DFT results

With DFT (r2SCAN), we obtain for In8As (I4/mmm) a (ρλ)_max (worst transport axis) of 12.5 ×10⁻¹⁶ Ω m². Calculations on the Hf-Co-Cu compound Hf₄CoCu₃ (Pmm2) with DFT (r2SCAN) yield a (ρλ)_max (worst transport axis) of 33.4 ×10⁻¹⁶ Ω m². With DFT (r2SCAN), we obtain for Ni₂GeSe₃ (Imm2) a (ρλ)_max (worst transport axis) of 38.0 ×10⁻¹⁶ Ω m². Calculations on the Eu-Cu-In compound EuCuIn₄ (Cmcm) with DFT (r2SCAN) yield a (ρλ)_max (worst transport axis) of 23.7 ×10⁻¹⁶ Ω m². Calculations on La2CuZnO6 (R-3) with DFT (r2SCAN) yield a (ρλ)_max (worst transport axis) of 52.2 ×10⁻¹⁶ Ω m² and a current spin polarisation P of 100 %. With DFT (r2SCAN), we obtain for the La-Zn-In compound LaZnIn₅ (P4/mmm) a (ρλ)_max (worst transport axis) of 16.0 ×10⁻¹⁶ Ω m². With DFT (r2SCAN), we obtain for Sc4Pd7Si2 (Pbam) a (ρλ)_max (worst transport axis) of 79.9 ×10⁻¹⁶ Ω m². With DFT (r2SCAN), we obtain for Y2MgGa2 (P4/mbm) a (ρλ)_max (worst transport axis) of 28.1 ×10⁻¹⁶ Ω m². Calculations on the Y-Ag-Al compound YAg₃Al₂ (Cmmm) with DFT (r2SCAN) yield a (ρλ)_max (worst transport axis) of 14.7 ×10⁻¹⁶ Ω m². Calculations on the Sc-Pd-Zn compound Sc₂PdZn₃ (Fmmm) with DFT (r2SCAN) yield a (ρλ)_max (worst transport axis) of 21.6 ×10⁻¹⁶ Ω m². Calculations on the cobalt gallium aluminum boride Co₅GaAl₂B₂ (P4/mbm) with DFT (r2SCAN) yield a (ρλ)_max (worst transport axis) of 68.4 ×10⁻¹⁶ Ω m². With DFT (r2SCAN), we obtain for the Yb-Au-Ga compound YbAu₃Ga₇ (R3̄c) a (ρλ)_max (worst transport axis) of 23.1 ×10⁻¹⁶ Ω m². Calculations on Nb7B6C3 (Cmmm) with DFT (r2SCAN) yield a (ρλ)_max (worst transport axis) of 52.3 ×10⁻¹⁶ Ω m². Calculations on La₂Y₂CSb₂ (I4/mmm) with r2SCAN+rVV10 yield a (ρλ)_max (worst transport axis) of 27.3 ×10⁻¹⁶ Ω m² and a current spin polarisation P of 10 %. Calculations on the Y-Ir-Ga compound YIr₄Ga₆ (P6̄m2) with DFT (r2SCAN) yield a (ρλ)_max (worst transport axis) of 25.9 ×10⁻¹⁶ Ω m². With DFT (r2SCAN), we obtain for the Ba-Ca-Ir compound BaCa₃Ir (P6₃/mmc) a (ρλ)_max (worst transport axis) of 58.2 ×10⁻¹⁶ Ω m² and a current spin polarisation P of -9 %. With DFT (r2SCAN), we obtain for the Dy-Zn compound DyZn₁₂ (I4/mmm) a (ρλ)_max (worst transport axis) of 20.1 ×10⁻¹⁶ Ω m². With DFT (r2SCAN), we obtain for hafnium indium carbide MAX phase (P6₃/mmc) a (ρλ)_max (worst transport axis) of 67.7 ×10⁻¹⁶ Ω m². With DFT (r2SCAN), we obtain for HfFeAs (P4/nmm) a (ρλ)_max (worst transport axis) of 36.1 ×10⁻¹⁶ Ω m². With DFT (r2SCAN), we obtain for the yttrium gold carbide Y₆Au₂C (P2₁/c) a (ρλ)_max (worst transport axis) of 39.9 ×10⁻¹⁶ Ω m². Calculations on ThTc2Si2 (I4/mmm) with DFT (r2SCAN) yield a (ρλ)_max (worst transport axis) of 12.9 ×10⁻¹⁶ Ω m². Calculations on the Y-Sc-Ni compound YScNi₁₀ (Pmmm) with DFT (r2SCAN) yield a (ρλ)_max (worst transport axis) of 12.8 ×10⁻¹⁶ Ω m² and a current spin polarisation P of 13 %. Calculations on the Au-In-Al-Sn compound Au₄In₂AlSn₃ (P3m1) with DFT (r2SCAN) yield a (ρλ)_max (worst transport axis) of 28.8 ×10⁻¹⁶ Ω m². With DFT (r2SCAN), we obtain for Fe4NiIr (P21/m) a (ρλ)_max (worst transport axis) of 17.3 ×10⁻¹⁶ Ω m² and a current spin polarisation P of 49 %.